First-principles data

[r2SCAN+rVV10] α-cristobalite SiO2(101) with 4.9 single silanols per nm², band of the bend of OH bonded to Si (mixed with the Si-O stretch of OH bonded to Si; motion of the slab's own bonds; the 5th highest in wavenumber of 6 such; one mode per cell) at the reacting site before the step Si-O-H* + HfCl4 → Si-O-HfCl3* + HCl (earlier: SiCl4 binds at O-H and loses Cl as HCl, then H2O replaces the grafted group's Cl with OH, releasing HCl (three times)), 1.6 nm² cell (remark: not checked against measurements): IR intensity per cell with the field normal to the surface = 67 km/mol